PBEsol predicts that a germanium-on-gallium substitution (GeGa) in GaP (net charge +1 e) has a Ge–P distance to the 4 nearest P neighbors of 2.36 angstrom and a Ge–P bond-stretching force constant (4 nearest P neighbours) of 6.8 eV/Å².
DD-RSH-CAM predicts that Au on Sn's site in rutile SnO2 (P42/mnm) (remark: a lower state may be missing) has a full width at half maximum of the emission band at 300 K for hole capture at charge 0 of 0.71 eV.
r²SCAN ΔSCF predicts that an In atom (neighbours O at 2.06, 2.10, 2.10, 2.12 and 2.25 Å; nearest metal In at 3.05 Å) in amorphous In-Ga-Zn oxide (In:Ga:Zn = 4:1:1) (defect-free, quenched sample 2) (remark: not checked against measurements; a learned potential made the glass) has an In 3d BE shift vs. mean In BE of the defect-free film of -0.03 eV.
r²SCAN + spin-orbit coupling + Boltzmann transport with a constant mean free path predicts that NaTl (Fd-3m) (r2SCAN structure) (remark: the same calculation in r2SCAN missed its lab check; the lattice has imaginary phonons at 295 K in one or more functionals) has an ordinary Hall coefficient R_0 in the weak-field limit at 295 K (negative for electron-like carriers) of -51.5 ×10⁻¹⁰ m³/C.